Computed values

MgHgCd$_2$Te$_4$ in Pmm2 by PBEsol → E$_{form}$ -0.43 eV per atom
PtRh in Pm-3m by RPA@PBEsol (remark: doubtful: it includes the strain energy of another functional's geometry) → E$_{form}$ 0.17 eV per atom
TiZrTe$_6$ in Pm by rev-vdW-DF2 → E$_{form}$ -0.60 eV per atom
AgPtMg$_2$ in P4/mmm by LAK (remark: doubtful: it includes the strain energy of another functional's geometry) → E$_{form}$ -0.49 eV per atom
orthorhombic PdTi martensite by LDA → E$_{form}$ -0.59 eV per atom
Al$_7$P$_2$Sb$_5$ in R3m by LDA (remark: doubtful: it includes the strain energy of another functional's geometry) → E$_{form}$ -0.22 eV per atom
TiTaSi in P-62m by PBEsol → E$_{form}$ -0.67 eV per atom
V$_2$TiMo$_3$C$_6$ in P3m1 by optPBE-vdW → E$_{form}$ -0.31 eV per atom
W2SiGe in Cmmm by r²SCAN-L → E$_{form}$ 0.46 eV per atom
Sn$_2$YCd in P4/mmm by PBEsol → E$_{form}$ -0.52 eV per atom
ZrTiSi2 in P21/m by MS-PBEl → E$_{form}$ -0.78 eV per atom
VWSiN in Pmm2 by PBEsol → E$_{form}$ -0.41 eV per atom